DFT results

HSE03 run on hexagonal IrNi5(10-10) surface in P-62m, hexagonal, 11.3 Å thin film finished: density of states within about 0.2 eV of the Fermi energy = 0.288 states/eV per atom, spin polarization near EF = -12.43 %, max. atomic spin moment ms = 1.294 μ_B
DFT-r2SCAN run on RuIr2Co2, (0001)-cut slab, thickness ≈ 10 Å, indices referred to the ordered cell, Cu substituted for the outermost Ir finished: density of states within about 0.2 eV of the Fermi energy = 0.939 states/eV per atom, spin polarization near EF = -16.96 %, max. atomic spin moment ms = 1.984 μ_B
DFT-PBEsol run on monoclinic Ta4CS5 in C2/m, monoclinic finished: density of states within about 0.2 eV of the Fermi energy = 0.193 states/eV per atom
HISS run on monoclinic La3Ga2Ge4(110) surface in C2/m, monoclinic, 12.0 Å thin film finished: density of states within about 0.2 eV of the Fermi energy = 0.285 states/eV per atom
r2SCAN+D3(BJ) run on monoclinic AsP3 in Cm, monoclinic finished: density of states within about 0.2 eV of the Fermi energy = 0.057 states/eV per atom
DFT-r2SCAN run on rhombohedral Ni3Se2(10-10) surface in R32, rhombohedral, 10.3 Å thin film finished: density of states within about 0.2 eV of the Fermi energy = 0.619 states/eV per atom
HISS run on tetragonal Ni3CuAl2(110) surface in P4/mmm, tetragonal, 8.2 Å thin film finished: density of states within about 0.2 eV of the Fermi energy = 0.364 states/eV per atom
r2SCAN+SOC run on rhombohedral Ta2W2Mo(11-20) surface in R-3m, rhombohedral, 9.0 Å thin film finished: density of states within about 0.2 eV of the Fermi energy = 0.677 states/eV per atom
DFT-HSE06 run on orthorhombic Ba2Sr3Pd(100) surface in Immm, orthorhombic, 11.0 Å thin film finished: density of states within about 0.2 eV of the Fermi energy = 0.881 states/eV per atom
GAM run on trigonal HfTi2Se6 in P-31m, trigonal, ultrathin sheet, 2-layer stack finished: density of states within about 0.2 eV of the Fermi energy = 0.256 states/eV per atom
DFT-PBEsol run on tetragonal Mn3Fe4(001) surface in I4/mmm, tetragonal, 9.8 Å thin film finished: density of states within about 0.2 eV of the Fermi energy = 1.026 states/eV per atom, spin polarization near EF = 34.40 %, max. atomic spin moment ms = 3.479 μ_B
rMGGAC run on monoclinic HfTaSe2Te2 in P2/m, monoclinic, ultrathin sheet, 3-layer stack finished: density of states within about 0.2 eV of the Fermi energy = 0.425 states/eV per atom
DFT-r2SCAN run on tetragonal ZrCoGe(001) surface in P4/nmm, tetragonal, 12.8 Å thin film finished: density of states within about 0.2 eV of the Fermi energy = 0.704 states/eV per atom
DFT (LDA) run on tetragonal Sc2MoSi2(100) surface in P4/mbm, tetragonal, 10.0 Å thin film finished: density of states within about 0.2 eV of the Fermi energy = 0.826 states/eV per atom
DFT-PBEsol run on orthorhombic Fe3PtPd2 in Pmmm, orthorhombic finished: density of states within about 0.2 eV of the Fermi energy = 0.625 states/eV per atom, spin polarization near EF = -46.30 %, Hill shear modulus = 95.85 GPa, Young's modulus E in the Hill approximation = 248.8 GPa, max. atomic spin moment ms = 2.981 μ_B, isotropic Poisson ratio (VRH) = 0.298
DFT-r2SCAN run on hexagonal IrRh3Cu3(0001) surface in P63/m, hexagonal, 4.3 Å thin film finished: density of states within about 0.2 eV of the Fermi energy = 1.218 states/eV per atom
DFT-r2SCAN run on GdB2, (11-20)-cut slab, ~8 Å thick, outermost Gd replaced by Y finished: density of states within about 0.2 eV of the Fermi energy = 0.375 states/eV per atom, spin polarization near EF = -26.45 %, max. atomic spin moment ms = 7.128 μ_B
r2SCAN+D3(BJ)-ATM run on orthorhombic Zr3GaN(110) surface in Cmcm, orthorhombic, 9.7 Å thin film finished: density of states within about 0.2 eV of the Fermi energy = 0.769 states/eV per atom
DFT (LDA) run on hexagonal Sc6PtTe2 in P-62m, hexagonal finished: density of states within about 0.2 eV of the Fermi energy = 1.285 states/eV per atom
SG4 run on orthorhombic TaPt2Ni(100) surface in Pmmn, orthorhombic, 4.4 Å thin film finished: density of states within about 0.2 eV of the Fermi energy = 0.979 states/eV per atom
DFT-r2SCAN run on rhombohedral Ta2BSe2 in R-3m, rhombohedral, ultrathin sheet, 2-layer stack finished: density of states within about 0.2 eV of the Fermi energy = 0.306 states/eV per atom
DFT-PBEsol run on monoclinic Ba3LaO4(010) surface in C2/m, monoclinic, 5.7 Å thin film finished: density of states within about 0.2 eV of the Fermi energy = 0.288 states/eV per atom
DFT-HSE06 run on tetragonal ZrCoSi in P4/nmm, tetragonal finished: density of states within about 0.2 eV of the Fermi energy = 0.547 states/eV per atom
DFT-r2SCAN run on SrScAs in I4/mmm finished: density of states within about 0.2 eV of the Fermi energy = 1.068 states/eV per atom
r2SCAN+rVV10 run on trigonal ZnIr2Sn2 in P-3m1, trigonal finished: density of states within about 0.2 eV of the Fermi energy = 0.351 states/eV per atom
r2SCAN+D3(BJ)+SOC run on hexagonal MoRuGe(11-20) surface in P-6m2, hexagonal, 8.4 Å thin film finished: density of states within about 0.2 eV of the Fermi energy = 0.821 states/eV per atom
DFT-PBEsol run on monoclinic WIrRh(010) surface in P21/m, monoclinic, 8.7 Å thin film finished: density of states within about 0.2 eV of the Fermi energy = 1.125 states/eV per atom
HSE12s+SOC run on tetragonal TiRh2Si(100) surface in I4/mmm, tetragonal, 3.9 Å thin film finished: density of states within about 0.2 eV of the Fermi energy = 0.601 states/eV per atom
LDA+SOC run on Hf2ZnC, (10-10)-cut slab, thickness ≈ 8 Å, indices referred to the ordered cell, Pb substituted for the outermost Zn (remark: doubtful) finished: density of states within about 0.2 eV of the Fermi energy = 0.573 states/eV per atom
DFT (LDA) run on orthorhombic FeCo5Al6(010) surface in Cmmm, orthorhombic, 18.0 Å thin film finished: density of states within about 0.2 eV of the Fermi energy = 0.610 states/eV per atom
HSE12s run on Mg2Pd2Ga3, (001)-cut slab, ~12 Å thick, indexed on the ordered crystal's axes finished: density of states within about 0.2 eV of the Fermi energy = 0.307 states/eV per atom
DFT-r2SCAN run on tetragonal Cu4As in I4/m, tetragonal finished: density of states within about 0.2 eV of the Fermi energy = 0.285 states/eV per atom